Calculated properties

| Formula | Symmetry | Functional | Calculated difference between the minimum direct gap and the fundamental gap with the optimally tuned hybrid functional [eV] |
|---|---|---|---|
| NaCaWReO8 | I-4, tetragonal | an optimally tuned hybrid (PBE-based, with a spin-orbit correction) | 0.05 |